- regular network O atom close to the interface of amorphous HfO$_2$ on amorphous InGa$_3$Zn$_2$O$_8$, 2.5 Å into the amorphous InGa3Zn2O8 from interface 1, total charge +1, reaction: O-H → H on another O, sought towards the channel's middle: HISS + transition-state theory with a kT/h prefactor (remark: one path at one site in one model; not checked against measurements) log10(k$_{forward}$ [s⁻¹]), ZPE included, at 125 °C 8.0, log10(k$_{forward}$ [s⁻¹]), ZPE included, at 400 °C 10.3, log10 k$_r$ (s⁻¹, ZPE-corrected, T = 125 °C) -3.1, log10 k$_r$ (s⁻¹, ZPE-corrected, T = 400 °C) 3.7
- interstitial F at the (101) twin boundary in C54 TiSi$_2$, one solute per 0.80 nm² of boundary, lattice parameters ordered a < b < c: DFT (PBEsol) (remark: not checked against measurements) free-surface minus interface segregation energy per solute atom (Rice-Wang, negative = embrittling), with the most stable site on either fracture surface -4.32 eV
- wurtzite Al$_{0.67}$Sc$_{0.33}$N alloyed with Zn and Si at 2.08% and 2.08% of the cation sites, respectively, unstressed, disorder represented by a single Al$_{30}$Sc$_{16}$SiZnN$_{48}$ quasirandom cell: DFT (PBEsol) (remark: not checked against measurements) cell length a 3.265 angstrom, cell length c 4.985 angstrom
- monoclinic ZrO$_2$, complex formed by an interstitial F atom and an interstitial H atom, charge 0, atom: F with 3 Zr at 2.14 to 2.42 Å and 6 O at 2.27 to 2.63 Å, part of the defect: r2SCAN ΔSCF (remark: such values missed their lab check, which had only other elements) F 1s BE shift referenced to the fluorine-on-oxygen defect with charge +1 -1.65 eV, initial-state contribution to the F 1s core-level shift relative to substitutional F on the O site in charge state +1 -1.51 eV, core-hole screening contribution to the F 1s binding-energy shift with respect to substitutional F_O with charge +1 -0.14 eV